Task: estimate the DFT (r2SCAN) result for the (11-20) surface of Al2PAs [R3m] (7.9 Å film).
Answer: valence band maximum below the vacuum level 5.8 eV

Task: estimate the DFT-PBE result for the (100) surface of In3Ga2P3As2 [Imm2] (4.1 Å film).
Answer: valence band maximum below the vacuum level 5.1 eV

Q: What does r2SCAN+rVV10 give for a freestanding sheet of rhombohedral gallium telluride GaTe [R3m] (1 ML)?
A: The valence band maximum below the vacuum level is 5.6 eV.
When GaTe (C2/m) is measured, the ionisation energy is 4.95 eV.

Q: What does HSE06@PBE give for the (001) surface of ZrOS [P213] (8.5 Å film)?
A: The valence band maximum below the vacuum level is 5.5 eV.

Q: What does DFT (LDA) give for a freestanding sheet of rhombohedral BiSbSe2Te [R3m] (3-layer slab)?
A: The valence band maximum below the vacuum level is 5.3 eV.

Task: estimate the hybrid DFT (HSE06) result for a freestanding sheet of monoclinic TiHfGe2Te8 [Cm] (1 ML).
Answer: valence band maximum below the vacuum level 5.1 eV

Q: What does DFT-PBE give for a (10-10) slab of wurtzite ZnTe (15.1-Å-thick slab)?
A: The valence band maximum below the vacuum level is 5.2 eV.
As measured, ZnTe (cubic) has an ionisation energy of 5.76 eV (298 K, photoelectric threshold).

Q: What does LAK give for the (010) surface of RbAgHfTe3 [P21/m] (12.5 Å film)?
A: The valence band maximum below the vacuum level is 4.8 eV.

Q: What does DFT-PBE give for a (010) slab of monoclinic indium aluminum gallium phosphide In2AlGaP4 [Cm] (10.1-Å-thick slab)?
A: The valence band maximum below the vacuum level is 5.4 eV.

Q: What does DFT-PBEsol give for a (010) slab of orthorhombic Ga3P2Sb [Imm2] (12.2-Å-thick slab)?
A: The valence band maximum below the vacuum level is 4.6 eV.

Task: estimate the DFT (r2SCAN) result for a (101) slab of rutile MgF2 [P42/mnm] (10.3-Å-thick slab).
Answer: valence band maximum below the vacuum level 8.8 eV

Task: estimate the WC result for a thin film exposing the (001) face of lead selenide PbSe (around 9 angstroms thick, outermost lead swapped out for magnesium).
Answer: valence band maximum below the vacuum level 5.0 eV